First-principles data

| compound | system | functional | remark | r(Si-Si) [Å] | shortest Si–Ge bond length [Å] | distance from Si to its farthest bonded Ge neighbor [Å] | Si(surface)-Cl(adsorbate) bond distance [Å] | Si(surface)-Ti(adsorbate) bond distance [Å] |
|---|---|---|---|---|---|---|---|---|
| clean, dimerized Si0.5Ge0.5(100) with p(2x2) dimer buckling | surface Si atom (bonded to Si and 2 Ge, and to Cl and Ti of the adsorbate; 0.7 Å below the adsorbate-free surface's top heavy atom) beside reacted TiCl4 (split into Cl3Ti (on Ge and Si) and Cl (on Si)), 0.82 nm⁻² coverage | r2SCAN+rVV10 | one random arrangement of the alloy; other products may be lower | 2.31 | 2.41 | 2.52 | 2.22 | 2.95 |